Computed values

Al1 Co3 Na2 Ni2 O12 (space group C2/m), double counting: fixed, bands: r2scan, kelvin: 600; r2SCAN+DMFT at 600 K with a fixed double counting, paramagnetic, with an assumed rate for phonons (remark: with mostly assumed scattering); paramagnet's resistivity at 600 K by DMFT: 830 μΩ cm
Co1 Ge1 La1 (space group P-62m), u: 5.2, j: 0.65, double counting: fixed, bands: r2scan, kelvin: 600; r2SCAN+DMFT at 600 K with U = 5.2 eV, J = 0.65 eV and a fixed double counting, paramagnetic, with an assumed rate for phonons (remark: with mostly assumed scattering); paramagnet's resistivity at 600 K by DMFT: 124 μΩ cm
La1 O6 Rh1 Ru1 Sr1 (space group Pm), double counting: fixed, bands: r2scan, kelvin: 600; r2SCAN+DMFT at 600 K with a fixed double counting, paramagnetic, with an assumed rate for phonons; paramagnet's resistivity at 600 K by DMFT: 1708 μΩ cm; paramagnet's Seebeck coefficient at 600 K by DMFT: 17 μV/K
Cu1 Fe1 (space group P4/mmm), double counting: fixed, bands: r2scan, kelvin: 600; r2SCAN+DMFT at 600 K with a fixed double counting, paramagnetic, with an assumed rate for phonons; paramagnet's resistivity at 600 K by DMFT: 101 μΩ cm; paramagnet's Seebeck coefficient at 600 K by DMFT: 0.0 μV/K